Simulation summary

formula & system & functional & remark & thermochemical onset at 0 K [eV] \\
\hline
gas-phase dissociative electron attachment e⁻ + tBuCHO → (CH3)3CCO + H⁻ & parent molecule: 2,2-dimethylpropanal & B2GP-PLYP-D3(BJ)//ωB97X-D3(BJ) & not checked against measurements & 3.17 \\
gas-phase ion-pair formation e⁻ + SiF2(NEtMe) → SiF2⁻ + NEtMe⁺ (rearranged) + e⁻ & - & CCSD(T)//ωB97X-D3(BJ) & not checked against measurements & 7.00 \\
gas-phase electron-impact dissociative ionization GeCl$_{3}$(OCH$_{2}$CF$_{3}$) + e⁻ → GeCl$_{2}$(OCH$_{2}$CF$_{3}$)⁺ (rearranged) + Cl + 2e⁻ & - & ωB97M-V//ωB97X-D3(BJ) & not checked against measurements & 11.75 \\
the gas-phase dissociative electron attachment e⁻ + InH(OtBu) → InH + OtBu⁻ & - & CCSD(T)//ωB97X-D3(BJ) & not checked against measurements & 0.09 \\
gas-phase reaction e + CHFBrI → CHFI + Br⁺ + 2e & - & PBE0-D3(BJ)//ωB97X-D3(BJ) & - & 14.45 \\
gas-phase reaction e + C$_{2}$N$_{2}$ → NCC + N⁺ + 2e & parent molecule: cyanogen & CCSD(T)//ωB97X-D3(BJ) & - & 23.05 \\
the gas-phase dissociative electron attachment e⁻ + CF2ClBr → CFClBr + F⁻ & - & B2GP-PLYP-D3(BJ)//ωB97X-D3(BJ) & not checked against measurements & 1.40 \\
the gas-phase ion-pair formation e⁻ + TaO(OH)3 → Ta(OH)3⁺ + O⁻ + e⁻ & - & ωB97M-V//ωB97X-D3(BJ) & not checked against measurements & 12.78 \\
reaction ZrF$_{3}$Cl(g) + e⁻ → ZrF$_{3}$(g) + Cl⁻(g) & - & r2SCAN-D4//ωB97X-D3(BJ) & not checked against measurements & 1.55 \\
the gas-phase dissociative ionization e⁻ + MnMe(CO)2 → MnMe(CO)⁺ + CO + 2 e⁻ & - & PBE0-D3(BJ)//ωB97X-D3(BJ) & not checked against measurements & 7.28 \\
reaction TeOF(g) + e⁻ → TeF(g) + O⁻(g) & - & B2GP-PLYP-D3(BJ)//ωB97X-D3(BJ) & not checked against measurements & 2.48 \\
SO$_{2}$(OH)⁺ + OH⁻ channel in the electron-impact ion-pair dissociation of gas-phase H$_{2}$SO$_{4}$ & parent molecule: sulfuric acid & PBE0-D3(BJ)//ωB97X-D3(BJ) & not checked against measurements & 11.80 \\
H⁻ formation from gaseous SiHFI₂ by electron-induced ion-pair dissociation, leaving SiFI₂⁺ & - & B2GP-PLYP-D3(BJ)//ωB97X-D3(BJ) & not checked against measurements & 10.62 \\
gas-phase ion-pair formation e⁻ + MoO(NMe2) → Mo(NMe2)⁺ + O⁻ + e⁻ & - & CCSD(T)//ωB97X-D3(BJ) & not checked against measurements; some of this molecule's thresholds have a large triples correction & 11.50 \\
the gas-phase dissociative electron attachment e⁻ + SiMe3Et → SiMe2Et + CH3⁻ & - & CCSD(T)//ωB97X-D3(BJ) & not checked against measurements & 3.88 \\
the gas-phase dissociative electron attachment e⁻ + SiHBr2I → SiHBr2⁻ + I & - & PBE0-D3(BJ)//ωB97X-D3(BJ) & not checked against measurements & 0.59 \\
the gas-phase dissociative ionization e⁻ + CrO2H(OiPr) → Cr(O)H(OiPr) + O⁺ + 2 e⁻ & - & B2GP-PLYP-D3(BJ)//ωB97X-D3(BJ) & not checked against measurements; the double hybrid and the other functionals disagree; spin-contaminated & 19.79 \\
gas-phase reaction e + HCOF → FCO + H⁺ + 2e & - & B2GP-PLYP-D3(BJ)//ωB97X-D3(BJ) & not checked against measurements & 17.79 \\
gas-phase ion-pair formation e⁻ + Mo(NtBu)Me → MoMe⁻ + NtBu⁺ (rearranged) + e⁻ & - & PBE0-D3(BJ)//ωB97X-D3(BJ) & not checked against measurements & 9.58 \\
gas-phase dissociative electron attachment e⁻ + c-C4H2F6 → C4HF6 (SMILES FC1(F)[CH]C(F)(F)C1(F)F) + H⁻ & parent molecule: 1,1,2,2,3,3-hexafluorocyclobutane & PBE0-D3(BJ)//ωB97X-D3(BJ) & not checked against measurements & 3.67 \\
the gas-phase dissociative electron attachment e⁻ + CH4 → CH3 + H⁻ & - & CCSD(T)//ωB97X-D3(BJ) & not checked against measurements & 3.71 \\
gas-phase reaction e + SiHFCl → SiFCl + H⁺ + 2e & - & PBE0-D3(BJ)//ωB97X-D3(BJ) & not checked against measurements & 15.59 \\
gas-phase dissociative ionization e⁻ + Ga(OMe)2 → Ga(OMe) + OCH3⁺ (rearranged) + 2 e⁻ & - & CCSD(T)//ωB97X-D3(BJ) & not checked against measurements & 8.70 \\
the gas-phase dissociative electron attachment e⁻ + SiF3(OPh) → SiF2(OPh)⁻ + F & - & B2GP-PLYP-D3(BJ)//ωB97X-D3(BJ) & not checked against measurements & 4.61 \\